{"compound": "CaSiF6", "space_group": "R-3", "system": "+2% uniaxial strain along [0001], other dimensions held", "method": "HSE06+BSE", "median of the energy distribution of optical transitions [eV]": 13.34}
{"compound": "HfTi2Zn2Al2", "space_group": "C2/m", "method": "SevenNet-0 (machine-learned potential)", "E_f [eV/atom]": -0.34}
{"compound": "NaSrSnBiO6", "space_group": "F-43m", "method": "MS0", "calculated bandgap [eV]": 0.00}
{"compound": "NaPbLaBr6", "space_group": "P3", "method": "PET-MAD-S 1.6 (machine-learned potential)", "modulus of rigidity (Hill average) [GPa]": 15.52, "isotropic Young's modulus in the Voigt–Reuss–Hill (VRH) scheme [GPa]": 40.45, "stiffness matrix element C11 [GPa]": 50.93, "stiffness matrix element C12 [GPa]": 23.73, "stiffness matrix element C13 [GPa]": 27.39, "stiffness matrix element C33 [GPa]": 50.17}
{"compound": "C7H5F2NO", "space_group": "P21", "system": "P = 4 GPa", "method": "HSE06+D3(BJ)", "calculated minimum direct energy gap [eV]": 4.683}
{"compound": "Cu3BrI2", "space_group": "Imm2", "method": "GGA-PBEsol", "remark": "doubtful", "static relative permittivity": 8.2}
{"compound": "GdTlS2", "space_group": "R-3m", "method": "HSE06", "maximum local spin moment [Bohr magnetons]": 6.865}
{"compound": "SrB2O3F2", "space_group": "P31m", "method": "DD-RSH-CAM", "calculated bandgap [eV]": 11.52}
{"compound": "BaMgCu2P2", "space_group": "P-3m1", "system": "(10-10) biaxial strain, ε∥ = +3%, ε⊥ = 0", "method": "HSE06", "near-Fermi-level density of states (DOS, window half-width ≈ 0.2 eV) [states/eV per atom]": 0.032}
{"compound": "Ca4Ir2TiPtN4", "space_group": "Fmmm", "method": "GGA-PBEsol", "near-Fermi-level density of states (DOS, window half-width ≈ 0.4 eV) [states/eV per atom]": 0.454}
{"compound": "HfSe2", "space_group": "R-3m", "method": "r2SCAN+rVV10", "E_f [eV/atom]": -1.55}
{"compound": "Sn3Se4Te2", "space_group": "P-6m2", "method": "LDA", "remark": "doubtful", "near-Fermi-level density of states (DOS, window half-width ≈ 0.2 eV) [states/eV per atom]": 0.426}